Task: estimate the r²SCAN result for La4Mg2PdGe3 (Immm).
Answer: density 5.92 g/cm³, energy above competing phases 54 meV/atom, cohesive energy 4.27 eV/atom and states at Fermi level 0.68 per eV per atom

Q: What does r²SCAN linear response give for K2ZnNiF6 (P4/mmm)?
A: The magnon bandwidth by linear response is 41 meV, the Curie-Weiss temperature by linear response is -150 K and the magnon speed by linear response is 24.4 km/s.

Task: estimate the r²SCAN result for HfTaCo (No. 69).
Answer: density 14.20 g/cm³, cohesive energy 6.52 eV/atom and states at Fermi level 0.78 per eV per atom

Task: estimate the r²SCAN+U result for Pb2Mn7O9 (Amm2) (remark: the magnetic order is undecided).
Answer: magnetic moment 0.28 μB/atom

Task: estimate the r²SCAN+rVV10 result for LiLuMgSe3 (R3m).
Answer: magnetic moment 0.00 μB/atom

Q: What does a test of r²SCAN's magnetic order (no splitting calculated) give for Ca2RhO4 (No. 55)?
A: The mean altermagnetic splitting in HSE06 is 0.000 eV.

Task: estimate the r²SCAN result for NaMnH3 (No. 166).
Answer: density 2.43 g/cm³, energy above competing phases 36 meV/atom, cohesive energy 2.41 eV/atom and states at Fermi level 0.04 per eV per atom

Q: What does r²SCAN give for Co2WAl (Fm-3m)?
A: The formation energy is -0.19 eV/atom.

Q: What does r²SCAN+U give for La4CuFe2O12 (No. 2)?
A: The magnetic moment is 0.37 μB/atom.

Task: estimate the r²SCAN+rVV10 result for Sr2Pb (No. 225).
Answer: bulk modulus 26 GPa

Q: What does an optimally tuned hybrid with spin-orbit coupling give for Ag2Te4IBr (No. 5)?
A: The computed band gap is 1.71 eV.

Task: estimate the r²SCAN+U result for tetragonal Sr2NiWO6.
Answer: density 6.94 g/cm³ and energy above competing phases -33 meV/atom
Experiment gives Sr2NiWO6 (tetragonal double perovskite, I4/m) a density of 6.97 g/cm³ (powder, nanostructure, 292 K, X-ray density, nanocrystalline, 49 nm crystallites, XRD Rietveld refinement).

Task: estimate the r²SCAN result for Sr2NiRhO6 (No. 225).
Answer: density 6.05 g/cm³, energy above competing phases 68 meV/atom and cohesive energy 4.91 eV/atom

Q: What does PBE give for HoRhO3 perovskite?
A: The volume is 11.5 Å³/atom.

Task: estimate the r²SCAN result for Sr2Ni3Te2O12 (No. 5).
Answer: density 5.19 g/cm³, energy above competing phases 1 meV/atom, cohesive energy 4.61 eV/atom and states at Fermi level 0.30 per eV per atom

Task: estimate the r²SCAN result for Ca6NiCdSn (No. 71).
Answer: volume 30.4 Å³/atom